crystal, symmetry, system, functional, remark, result
LaGa2, P6/mmm, r2SCAN structure, r2SCAN + spin-orbit coupling + Boltzmann transport with a constant mean free path, the same calculation in r2SCAN missed its lab check; the lattice has imaginary phonons at 295 K in one or more functionals; a component's sign depends on the scattering that is assumed, ordinary weak-field Hall coefficient at 295 K (negative if electron-like) (field along a) 1.16 ×10⁻¹⁰ m³/C; ordinary weak-field Hall coefficient at 295 K (negative if electron-like) (field along c) -1.19 ×10⁻¹⁰ m³/C; ordinary weak-field Hall coefficient at 295 K (negative if electron-like) (averaged over directions) 0.378 ×10⁻¹⁰ m³/C
delta-ZrH2, Fm-3m, r2SCAN structure, PBEsol + Boltzmann transport with a constant mean free path, the same calculation in r2SCAN missed its lab check; the lattice has imaginary phonons at 295 K in one or more functionals, ordinary weak-field Hall coefficient at 295 K (negative if electron-like) -1.28 ×10⁻¹⁰ m³/C
Ir5Sn7, I4mm, r2SCAN structure, PBEsol + Boltzmann transport with a constant mean free path, the same calculation in r2SCAN missed its lab check, ordinary weak-field Hall coefficient at 295 K (negative if electron-like) (field along a) 11.1 ×10⁻¹⁰ m³/C; ordinary weak-field Hall coefficient at 295 K (negative if electron-like) (field along c) 9.52 ×10⁻¹⁰ m³/C; ordinary weak-field Hall coefficient at 295 K (negative if electron-like) (averaged over directions) 10.6 ×10⁻¹⁰ m³/C
rubidium copper sulfide Rb3Cu8S6, "C2/m, no. 12", "r²SCAN geometry, b < c < a setting", r2SCAN + spin-orbit coupling + Boltzmann transport with a constant mean free path, the same calculation in r2SCAN missed its lab check; so anisotropic that a polycrystal's value can lie far from the mean, ordinary weak-field Hall coefficient at 295 K (negative if electron-like) (averaged over directions) -1.36 ×10⁻¹⁰ m³/C
C15 Ni2La, "Fd-3m, no. 227", relaxed using the r2SCAN functional, PBEsol + Boltzmann transport with a constant relaxation time, the same calculation in r2SCAN missed its lab check on Hall coefficients for a constant mean free path, ordinary weak-field Hall coefficient at 295 K (negative if electron-like) 3.06 ×10⁻¹⁰ m³/C
C15 LaOs2, Fd-3m, r2SCAN structure, HSE06 + Boltzmann transport with a constant relaxation time, the same calculation in r2SCAN missed its lab check on Hall coefficients for a constant mean free path, ordinary weak-field Hall coefficient at 295 K (negative if electron-like) 1.89 ×10⁻¹⁰ m³/C
AgSbTe2, R-3m, r2SCAN structure, PBEsol + Boltzmann transport with a constant relaxation time, "the same calculation in r2SCAN missed its lab check on Hall coefficients for a constant mean free path; without dispersion, so weakly bound layers or chains may lie too far apart; the lattice has imaginary phonons at 295 K in one or more functionals; the mean Hall coefficient's sign depends on the scattering that is assumed", ordinary weak-field Hall coefficient at 295 K (negative if electron-like) (field along a) -9.57 ×10⁻¹⁰ m³/C; ordinary weak-field Hall coefficient at 295 K (negative if electron-like) (field along c) -5.71 ×10⁻¹⁰ m³/C; ordinary weak-field Hall coefficient at 295 K (negative if electron-like) (averaged over directions) -8.29 ×10⁻¹⁰ m³/C
lutetium molybdenum carbide Lu2Mo2C3, "C2/m, no. 12", "r²SCAN geometry, b < c < a setting", r2SCAN + spin-orbit coupling + Boltzmann transport with a constant relaxation time, the same calculation in r2SCAN missed its lab check on Hall coefficients for a constant mean free path; the mean Hall coefficient's sign depends on the scattering that is assumed; so anisotropic that a polycrystal's value can lie far from the mean, ordinary weak-field Hall coefficient at 295 K (negative if electron-like) (averaged over directions) -4.57 ×10⁻¹⁰ m³/C
Ni3Sn intermetallic, "Pmmn, no. 59", "r2SCAN cell and atomic positions, with b > c > a", LAK + Boltzmann transport with a constant mean free path, the same calculation in r2SCAN missed its lab check; the mean Hall coefficient's sign depends on the scattering that is assumed, ordinary weak-field Hall coefficient at 295 K (negative if electron-like) (field along a) -0.233 ×10⁻¹⁰ m³/C; ordinary weak-field Hall coefficient at 295 K (negative if electron-like) (field along b) -1.87 ×10⁻¹⁰ m³/C; ordinary weak-field Hall coefficient at 295 K (negative if electron-like) (field along c) 0.679 ×10⁻¹⁰ m³/C; ordinary weak-field Hall coefficient at 295 K (negative if electron-like) (averaged over directions) -0.473 ×10⁻¹⁰ m³/C
lutetium iridium silicide LuIrSi, "Pnma, no. 62", r2SCAN-optimized geometry with lattice parameters b < a < c, PBEsol + Boltzmann transport with a constant mean free path, the same calculation in r2SCAN missed its lab check; the mean Hall coefficient's sign depends on the scattering that is assumed, ordinary weak-field Hall coefficient at 295 K (negative if electron-like) (field along a) 3.49 ×10⁻¹⁰ m³/C; ordinary weak-field Hall coefficient at 295 K (negative if electron-like) (field along b) 1.41 ×10⁻¹⁰ m³/C; ordinary weak-field Hall coefficient at 295 K (negative if electron-like) (field along c) -8.51 ×10⁻¹⁰ m³/C; ordinary weak-field Hall coefficient at 295 K (negative if electron-like) (averaged over directions) -1.21 ×10⁻¹⁰ m³/C
strontium lead germanide Sr2PbGe2, "Cmmm, no. 65", "r2SCAN cell and atomic positions, with b > c > a", r2SCAN + Boltzmann transport with a constant relaxation time, this method missed its lab check on Hall coefficients for a constant mean free path; a component's sign depends on the scattering that is assumed, ordinary weak-field Hall coefficient at 295 K (negative if electron-like) (field along a) 1.15 ×10⁻¹⁰ m³/C; ordinary weak-field Hall coefficient at 295 K (negative if electron-like) (field along b) -0.640 ×10⁻¹⁰ m³/C; ordinary weak-field Hall coefficient at 295 K (negative if electron-like) (field along c) 2.63 ×10⁻¹⁰ m³/C; ordinary weak-field Hall coefficient at 295 K (negative if electron-like) (averaged over directions) 1.05 ×10⁻¹⁰ m³/C
NbNiP, Pnma, "r2SCAN structure, axes b < a < c", r2SCAN + spin-orbit coupling + Boltzmann transport with a constant mean free path, the same calculation in r2SCAN missed its lab check; the mean Hall coefficient's sign depends on the scattering that is assumed, ordinary weak-field Hall coefficient at 295 K (negative if electron-like) (field along a) 16.6 ×10⁻¹⁰ m³/C; ordinary weak-field Hall coefficient at 295 K (negative if electron-like) (field along b) 15.0 ×10⁻¹⁰ m³/C; ordinary weak-field Hall coefficient at 295 K (negative if electron-like) (field along c) -25.5 ×10⁻¹⁰ m³/C; ordinary weak-field Hall coefficient at 295 K (negative if electron-like) (averaged over directions) 2.02 ×10⁻¹⁰ m³/C
hafnium antimonide HfSb, "Cmcm, no. 63", "r2SCAN-relaxed structure, a < b < c", PBEsol + Boltzmann transport with a constant mean free path, the same calculation in r2SCAN missed its lab check; the mean Hall coefficient's sign depends on the scattering that is assumed, ordinary weak-field Hall coefficient at 295 K (negative if electron-like) (field along a) 0.963 ×10⁻¹⁰ m³/C; ordinary weak-field Hall coefficient at 295 K (negative if electron-like) (field along b) 6.88 ×10⁻¹⁰ m³/C; ordinary weak-field Hall coefficient at 295 K (negative if electron-like) (field along c) 2.25 ×10⁻¹⁰ m³/C; ordinary weak-field Hall coefficient at 295 K (negative if electron-like) (averaged over directions) 3.37 ×10⁻¹⁰ m³/C
MnP-type molybdenum monoarsenide, -, r2SCAN-optimized geometry with lattice parameters b < a < c, PBEsol + Boltzmann transport with a constant relaxation time, the same calculation in r2SCAN missed its lab check on Hall coefficients for a constant mean free path, ordinary weak-field Hall coefficient at 295 K (negative if electron-like) (field along a) -1.29 ×10⁻¹⁰ m³/C; ordinary weak-field Hall coefficient at 295 K (negative if electron-like) (field along b) -3.96 ×10⁻¹⁰ m³/C; ordinary weak-field Hall coefficient at 295 K (negative if electron-like) (field along c) 3.16 ×10⁻¹⁰ m³/C; ordinary weak-field Hall coefficient at 295 K (negative if electron-like) (averaged over directions) -0.696 ×10⁻¹⁰ m³/C
BaCuSn2 intermetallic, "Cmcm, no. 63", "at the r2SCAN equilibrium geometry, lattice constants ordered c < a < b", HSE06 + Boltzmann transport with a constant relaxation time, the same calculation in r2SCAN missed its lab check on Hall coefficients for a constant mean free path; so anisotropic that a polycrystal's value can lie far from the mean, ordinary weak-field Hall coefficient at 295 K (negative if electron-like) (field along a) 5.49 ×10⁻¹⁰ m³/C; ordinary weak-field Hall coefficient at 295 K (negative if electron-like) (field along b) -0.535 ×10⁻¹⁰ m³/C; ordinary weak-field Hall coefficient at 295 K (negative if electron-like) (field along c) -0.524 ×10⁻¹⁰ m³/C; ordinary weak-field Hall coefficient at 295 K (negative if electron-like) (averaged over directions) 1.48 ×10⁻¹⁰ m³/C
palladium lead selenide Pd3Pb2Se2, "R-3m, no. 166", relaxed using the r2SCAN functional, r2SCAN + Boltzmann transport with a constant relaxation time, this method missed its lab check on Hall coefficients for a constant mean free path; the mean Hall coefficient's sign depends on the scattering that is assumed, ordinary weak-field Hall coefficient at 295 K (negative if electron-like) (field along a) -18.5 ×10⁻¹⁰ m³/C; ordinary weak-field Hall coefficient at 295 K (negative if electron-like) (field along c) -1.09 ×10⁻¹⁰ m³/C; ordinary weak-field Hall coefficient at 295 K (negative if electron-like) (averaged over directions) -12.7 ×10⁻¹⁰ m³/C
TiAl3-type Ga3Nb, -, relaxed using the r2SCAN functional, HSE06 + Boltzmann transport with a constant relaxation time, the same calculation in r2SCAN missed its lab check on Hall coefficients for a constant mean free path, ordinary weak-field Hall coefficient at 295 K (negative if electron-like) (field along a) -35.7 ×10⁻¹⁰ m³/C; ordinary weak-field Hall coefficient at 295 K (negative if electron-like) (field along c) 65.4 ×10⁻¹⁰ m³/C; ordinary weak-field Hall coefficient at 295 K (negative if electron-like) (averaged over directions) -1.99 ×10⁻¹⁰ m³/C
Zr5AgIn3 intermetallic, "P63/mcm, no. 193", relaxed using the r2SCAN functional, HSE06 + Boltzmann transport with a constant mean free path, the same calculation in r2SCAN missed its lab check; a component's sign depends on the scattering that is assumed; so anisotropic that a polycrystal's value can lie far from the mean, ordinary weak-field Hall coefficient at 295 K (negative if electron-like) (field along a) -0.829 ×10⁻¹⁰ m³/C; ordinary weak-field Hall coefficient at 295 K (negative if electron-like) (field along c) 5.86 ×10⁻¹⁰ m³/C; ordinary weak-field Hall coefficient at 295 K (negative if electron-like) (averaged over directions) 1.40 ×10⁻¹⁰ m³/C
lithium germanide LiGe, "I41/amd, no. 141", relaxed using the r2SCAN functional, r2SCAN + spin-orbit coupling + Boltzmann transport with a constant mean free path, the same calculation in r2SCAN missed its lab check, ordinary weak-field Hall coefficient at 295 K (negative if electron-like) (field along a) 5.61 ×10⁻¹⁰ m³/C; ordinary weak-field Hall coefficient at 295 K (negative if electron-like) (field along c) 0.874 ×10⁻¹⁰ m³/C; ordinary weak-field Hall coefficient at 295 K (negative if electron-like) (averaged over directions) 4.03 ×10⁻¹⁰ m³/C
copper (Cu), "Fm-3m, no. 225", relaxed using the r2SCAN functional, PBEsol + Boltzmann transport with a constant relaxation time, the same calculation in r2SCAN missed its lab check on Hall coefficients for a constant mean free path, ordinary weak-field Hall coefficient at 295 K (negative if electron-like) -0.453 ×10⁻¹⁰ m³/C
ScSn2 intermetallic, "I41/amd, no. 141", relaxed using the r2SCAN functional, LAK + Boltzmann transport with a constant relaxation time, the same calculation in r2SCAN missed its lab check on Hall coefficients for a constant mean free path; so anisotropic that a polycrystal's value can lie far from the mean, ordinary weak-field Hall coefficient at 295 K (negative if electron-like) (field along a) -1.88 ×10⁻¹⁰ m³/C; ordinary weak-field Hall coefficient at 295 K (negative if electron-like) (field along c) -0.666 ×10⁻¹⁰ m³/C; ordinary weak-field Hall coefficient at 295 K (negative if electron-like) (averaged over directions) -1.47 ×10⁻¹⁰ m³/C
niobium ruthenium phosphide NbRuP, "Pnma, no. 62", r2SCAN-optimized geometry with lattice parameters b < a < c, r2SCAN + Boltzmann transport with a constant mean free path, "this method missed its lab check; the bands' parts of the mean Hall coefficient nearly cancel, so unequal scattering could change even its sign; so anisotropic that a polycrystal's value can lie far from the mean", ordinary weak-field Hall coefficient at 295 K (negative if electron-like) (field along a) 10.4 ×10⁻¹⁰ m³/C; ordinary weak-field Hall coefficient at 295 K (negative if electron-like) (field along b) -5.92 ×10⁻¹⁰ m³/C; ordinary weak-field Hall coefficient at 295 K (negative if electron-like) (field along c) -7.45 ×10⁻¹⁰ m³/C; ordinary weak-field Hall coefficient at 295 K (negative if electron-like) (averaged over directions) -0.978 ×10⁻¹⁰ m³/C
shandite-type Pb2Rh3Se2, -, relaxed using the r2SCAN functional, LAK + Boltzmann transport with a constant mean free path, the same calculation in r2SCAN missed its lab check; the mean Hall coefficient's sign depends on the scattering that is assumed, ordinary weak-field Hall coefficient at 295 K (negative if electron-like) (field along a) 2.96 ×10⁻¹⁰ m³/C; ordinary weak-field Hall coefficient at 295 K (negative if electron-like) (field along c) 2.59 ×10⁻¹⁰ m³/C; ordinary weak-field Hall coefficient at 295 K (negative if electron-like) (averaged over directions) 2.83 ×10⁻¹⁰ m³/C
titanium rhenium boride Ti2ReB2, "P4/mbm, no. 127", relaxed using the r2SCAN functional, LAK + Boltzmann transport with a constant relaxation time, the same calculation in r2SCAN missed its lab check on Hall coefficients for a constant mean free path; a component's sign depends on the scattering that is assumed; so anisotropic that a polycrystal's value can lie far from the mean, ordinary weak-field Hall coefficient at 295 K (negative if electron-like) (field along a) 0.423 ×10⁻¹⁰ m³/C; ordinary weak-field Hall coefficient at 295 K (negative if electron-like) (field along c) 2.15 ×10⁻¹⁰ m³/C; ordinary weak-field Hall coefficient at 295 K (negative if electron-like) (averaged over directions) 1.00 ×10⁻¹⁰ m³/C
KPb2 intermetallic, "P63/mmc, no. 194", relaxed using the r2SCAN functional, r2SCAN + spin-orbit coupling + Boltzmann transport with a constant mean free path, the same calculation in r2SCAN missed its lab check, ordinary weak-field Hall coefficient at 295 K (negative if electron-like) (field along a) -1.16 ×10⁻¹⁰ m³/C; ordinary weak-field Hall coefficient at 295 K (negative if electron-like) (field along c) -1.26 ×10⁻¹⁰ m³/C; ordinary weak-field Hall coefficient at 295 K (negative if electron-like) (averaged over directions) -1.20 ×10⁻¹⁰ m³/C
hafnium diantimonide (HfSb2), "P4/nmm, no. 129", relaxed using the r2SCAN functional, r2SCAN + Boltzmann transport with a constant mean free path, this method missed its lab check; may not be converged; so anisotropic that a polycrystal's value can lie far from the mean, ordinary weak-field Hall coefficient at 295 K (negative if electron-like) (field along a) 3.77 ×10⁻¹⁰ m³/C; ordinary weak-field Hall coefficient at 295 K (negative if electron-like) (field along c) 2.62 ×10⁻¹⁰ m³/C; ordinary weak-field Hall coefficient at 295 K (negative if electron-like) (averaged over directions) 3.38 ×10⁻¹⁰ m³/C
CaCu2Ge2, I4/mmm, r2SCAN structure, r2SCAN + spin-orbit coupling + Boltzmann transport with a constant relaxation time, the same calculation in r2SCAN missed its lab check on Hall coefficients for a constant mean free path, ordinary weak-field Hall coefficient at 295 K (negative if electron-like) (field along a) 0.621 ×10⁻¹⁰ m³/C; ordinary weak-field Hall coefficient at 295 K (negative if electron-like) (field along c) -0.430 ×10⁻¹⁰ m³/C; ordinary weak-field Hall coefficient at 295 K (negative if electron-like) (averaged over directions) 0.271 ×10⁻¹⁰ m³/C
CaIrSn2 intermetallic, "Cmcm, no. 63", "r2SCAN cell and atomic positions, with b > c > a", PBEsol + Boltzmann transport with a constant relaxation time, the same calculation in r2SCAN missed its lab check on Hall coefficients for a constant mean free path, ordinary weak-field Hall coefficient at 295 K (negative if electron-like) (field along a) 4.84 ×10⁻¹⁰ m³/C; ordinary weak-field Hall coefficient at 295 K (negative if electron-like) (field along b) 5.35 ×10⁻¹⁰ m³/C; ordinary weak-field Hall coefficient at 295 K (negative if electron-like) (field along c) 3.48 ×10⁻¹⁰ m³/C; ordinary weak-field Hall coefficient at 295 K (negative if electron-like) (averaged over directions) 4.55 ×10⁻¹⁰ m³/C
ullmannite-type NiSbSe, -, relaxed using the r2SCAN functional, HSE06 + Boltzmann transport with a constant relaxation time, the same calculation in r2SCAN missed its lab check on Hall coefficients for a constant mean free path; the mean Hall coefficient's sign depends on the scattering that is assumed, ordinary weak-field Hall coefficient at 295 K (negative if electron-like) -5.96 ×10⁻¹⁰ m³/C
Os, P63/mmc, r2SCAN structure, r2SCAN + spin-orbit coupling + Boltzmann transport with a constant relaxation time, the same calculation in r2SCAN missed its lab check on Hall coefficients for a constant mean free path; the mean Hall coefficient's sign depends on the scattering that is assumed, ordinary weak-field Hall coefficient at 295 K (negative if electron-like) (field along a) 0.108 ×10⁻¹⁰ m³/C; ordinary weak-field Hall coefficient at 295 K (negative if electron-like) (field along c) -0.414 ×10⁻¹⁰ m³/C; ordinary weak-field Hall coefficient at 295 K (negative if electron-like) (averaged over directions) -0.066 ×10⁻¹⁰ m³/C
platinum aluminum phosphide Pt5AlP, "P4/mmm, no. 123", relaxed using the r2SCAN functional, r2SCAN + Boltzmann transport with a constant relaxation time, this method missed its lab check on Hall coefficients for a constant mean free path; a component's sign depends on the scattering that is assumed, ordinary weak-field Hall coefficient at 295 K (negative if electron-like) (field along a) 12.1 ×10⁻¹⁰ m³/C; ordinary weak-field Hall coefficient at 295 K (negative if electron-like) (field along c) 5.77 ×10⁻¹⁰ m³/C; ordinary weak-field Hall coefficient at 295 K (negative if electron-like) (averaged over directions) 10.0 ×10⁻¹⁰ m³/C
rhodium antimonide RhSb, "Pnma, no. 62", r2SCAN-optimized geometry with lattice parameters b < a < c, r2SCAN + spin-orbit coupling + Boltzmann transport with a constant mean free path, the same calculation in r2SCAN missed its lab check; the mean Hall coefficient's sign depends on the scattering that is assumed, ordinary weak-field Hall coefficient at 295 K (negative if electron-like) (field along a) 1.63 ×10⁻¹⁰ m³/C; ordinary weak-field Hall coefficient at 295 K (negative if electron-like) (field along b) -4.48 ×10⁻¹⁰ m³/C; ordinary weak-field Hall coefficient at 295 K (negative if electron-like) (field along c) 0.820 ×10⁻¹⁰ m³/C; ordinary weak-field Hall coefficient at 295 K (negative if electron-like) (averaged over directions) -0.674 ×10⁻¹⁰ m³/C